When Bi substituting for S (site 1 of 4) in GaS (P63mc) (1 in 24) is calculated with PBE+D3(BJ) (remark: doubtful: the moment doesn't fit the electron count, so bands are partly filled on this k-mesh), the total spin magnetic moment of the cell is 0.750 Bohr magnetons and the highest spin moment of any atom is 0.144 Bohr magnetons. We ran HSEsol on a N-for-O substitution (N_O) (site 3 of 3) in Ruddlesden–Popper Sr3V2O7 (I4/mmm) (with 14.3% nitrogen) (remark: doubtful: the k-mesh, or the interpolation on it, may be too coarse) and found that its total spin magnetic moment of the cell is 0.249 Bohr magnetons and its highest spin moment of any atom is 0.174 Bohr magnetons. When a Se-for-Br substitution (SeBr) in ordered LiCl0.75Br0.25 (Cmmm) (1 in every 4 substituted) is calculated with PBE (remark: doubtful), the total spin magnetic moment of the cell is 0.333 Bohr magnetons and the highest spin moment of any atom is 0.105 Bohr magnetons. We ran PBEsol on a Sn-for-Al substitution (SnAl) (site 3 of 3) in ordered Al1.5Ga0.5O3 (R3) (1 in every 12 substituted) and found that its total spin magnetic moment of the cell is 0.926 Bohr magnetons and its highest spin moment of any atom is 0.312 Bohr magnetons. We ran r²SCAN+rVV10 on a neutral Na-site vacancy (VNa) (4-fold site) in sodium chromate (Na2CrO4) (Cmcm) (supercell size: 28 atoms) and found that its total spin magnetic moment of the cell is 1 Bohr magnetons and its highest spin moment of any atom is 0.087 Bohr magnetons. When a neutral Na-on-Ti antisite (6-fold site) in NaBiTi2O6 (R3) (30-atom cell) is calculated with PBEsol, the total spin magnetic moment of the cell is 0.998 Bohr magnetons and the highest spin moment of any atom is 0.258 Bohr magnetons. When a Ge-for-P substitution (GeP) in 2H-gallium phosphide (1 in every 18 substituted) is calculated with HSE06 (remark: doubtful), the total spin magnetic moment of the cell is 1 Bohr magnetons. When a neutral native N interstitial (N_i) in ScInGaN3 (Imm2) (30-atom supercell at -2.4% (001) epitaxial strain, {001} in tetragonal indexing) is calculated with TPSS, the total spin magnetic moment of the cell is 1 Bohr magnetons and the highest spin moment of any atom is 0.245 Bohr magnetons.